According to PET-MAD-S 1.6 (machine-learned potential), MgCd2S2Se in #119 ((001)-plane biaxial strain: +2.4%) has a volume per atom of 26 A^3/atom.

According to PBEsol, Co2AlGe2 in #164 has a volume per atom of 13 A^3/atom.